First-principles data

Calculations on CaCdF4 (P4/mmm) with RPA@r²SCAN yield an enthalpy of mixing ΔH_mix from the Fm3̄m end members CaF₂ and CdF₂ of 7.624 meV atom⁻¹.